1. m-O2Zr, Nb-Mg pair (NbZr–MgZr), charge -1, atom: Nb with 7 O at 1.85 to 2.34 Å, part of the defect: r2SCAN ΔSCF (remark: such values missed their lab check, which had only other elements) ΔE_B(Nb 3d) relative to Nb_Zr (q = +1) -0.47 eV, Nb 3d BE shift due to initial-state effects, relative to the Nb-on-Zr defect at q = +1 -0.53 eV, final-state contribution to the Nb 3d core-level shift relative to Nb on the Zr site in charge state +1 0.06 eV
2. monoclinic HfO2, N-Nb pair (N_i–Nb_Hf), charge +2, atom: Nb with 7 O at 2.03 to 2.19 Å and 1 N at 2.07 Å, part of the defect: PBEsol ΔSCF on r2SCAN geometries (remark: such values missed their lab check, which had only other elements) ΔE_B(Nb 3d) relative to Nb_Hf (q = +1) -0.10 eV